Simulation summary

compound, case, method, "near-Fermi-level density of states (DOS, window half-width ≈ 0.2 eV) [states/eV per atom]", spin polarization near E_F [%], highest spin magnetic moment among all atomic sites [μB]
Co2FePt, "(100)-oriented slab, about 7 Å thick, with Ru for the outermost Fe", v2-sregTM, 0.799, -40.12, 2.861